| Formula | Space group | experiment | Theory | Remark | Result |
|---|---|---|---|---|---|
| Sc10In3Te3 | P-62m | - | r2SCAN+rVV10, from the Fermi surface | - | mean plasma frequency 1.48 eV |
| SrGa2As2 | P2_1/c | - | HSE06, on the structure from r2SCAN+rVV10, of the electrons alone, at long wavelengths | - | birefringence in HSE06 0.421; refractive index in HSE06 3.334 |
| Co4GaGe3 | R3 | - | DFT (r2SCAN) | - | shear modulus 92 GPa; Young's modulus 234 GPa |
| Y2Mn2O7 | Fd-3m | - | DFT (r2SCAN) | - | formation energy -2.95 eV per atom |
| Hf2CuSi2(221) slab | P4/mbm | - | DFT (r2SCAN) | - | surface energy 1.88 J/m² |
| Ti3MoNi | Cmcm | - | DFT (r2SCAN) | - | ratio of the second-greatest to the greatest of the three principal plasma energies 1; share of sunlight that a flat surface absorbs 36 %; transmittance of daylight through a film 10 nm thick 15 %; plasmonic quality −ε1/ε2 at 633 nm 0.11; reflectance at 633 nm 63 %; contrast of the reflectance between polarisations at 633 nm 1 points |
| LiSr4B3N6(100) slab | Im-3m | - | r2SCAN+rVV10 | may be polar | surface energy 2.14 J/m² |
| yttrium orthoaluminate perovskite | - | - | DD-r2SCANH with spin-orbit coupling | - | computed band gap 8.63 eV |
| Zr3Ni6Al2 | Im-3m | - | DFT (r2SCAN) | - | volume 14.2 Å³ per atom |
| NdPd4As2 | P4_2/mnm | - | r2SCAN, from the optical spectrum | - | plasma energy of the free electrons 3.67 eV |
| LiLa2SbO6 | P2_1/c | - | DFT (r2SCAN) | - | lattice thermal conductivity along a at 300 K by the Boltzmann equation in r2SCAN 2.84 W/(m K); lattice thermal conductivity along b at 300 K by the Boltzmann equation in r2SCAN 2.05 W/(m K); lattice thermal conductivity along c at 300 K by the Boltzmann equation in r2SCAN 2.71 W/(m K); free path beyond which half of the heat is carried at 300 K by the Boltzmann equation in r2SCAN 29.5 nm; mean lattice thermal conductivity with one isotope of each element at 300 K by the Boltzmann equation in r2SCAN 2.61 W/(m K); share of the heat-carrying phonons' scattering that is by four-phonon collisions at 300 K by the Boltzmann equation in r2SCAN 7.3 % |
| Y2ON | R-3m | - | DFT (r2SCAN) | - | width of the clear window above the lowest plasmon 1.12 eV; width of the hyperbolic range of photon energy 0.00 eV; chroma C* 65; lightness L* 90; redness a* -13; yellowness b* 63 |
| HgBeS2 | I-42d | - | PBEsol, with the gap widened to HSE06's | - | electronic permittivity with the gap widened to HSE06's 6.4; static permittivity with the gap widened to HSE06's 13.8 |
| SrCd3O4 | Imm2 | - | DFT (r2SCAN) | - | lattice thermal conductivity in its best direction at 300 K by the Boltzmann equation in r2SCAN 8.39 W/(m K) |
| Zn2Si2AsP3 | C2 | - | strained cells' levels (r2SCAN, without spin-orbit coupling) | - | holes' deformation potential 1.3 eV |
| Nb3Au2(001) slab | I4/mmm | - | DFT (r2SCAN) | - | surface energy 1.62 J/m² |
| BaBe2Si2O7 | Pmn21 | - | DFT (r2SCAN) | - | electronic permittivity by r2SCAN 2.90 |
| tetragonal cesium azide | - | bulk modulus = 18 GPa | DFT (r2SCAN) | - | bulk modulus 18 GPa |
| YSbSe3 | P2_1/m | - | DD-RSH-CAM with spin-orbit coupling | - | computed excess of the least direct gap over the band gap by DD-RSH-CAM 0.43 eV |
| In2SiO5 | C2/c | - | hybrid DFT (HSE06) | - | net magnetic moment 0.00 μB per atom |
| LiNb2O5 | P1 | - | hybrid DFT (HSE06) | - | net magnetic moment 0.00 μB per atom |
| TlAlTe2 | I4/mcm | - | r2SCAN+rVV10 | - | static dielectric constant 28.4 |
| strontium dialuminate | C2/c | - | Boltzmann equation in r2SCAN | - | share of the lattice thermal conductivity that is tunnelling between modes at 300 K by the Boltzmann equation in r2SCAN 6.68 %; ratio of the best direction's lattice thermal conductivity to the worst's at 300 K by the Boltzmann equation in r2SCAN 1.57; lattice thermal conductivity in its worst direction at 300 K by the Boltzmann equation in r2SCAN 6.99 W/(m K); mean width of the phonons, as a share of their frequency, in r2SCAN at 300 K 1.1 %; mean lattice thermal conductivity at 300 K by the Boltzmann equation in r2SCAN 8.36 W/(m K) |
| Ca2ScPt7As3 | I-4m2 | - | DFT (r2SCAN) | - | formation energy -1.00 eV per atom |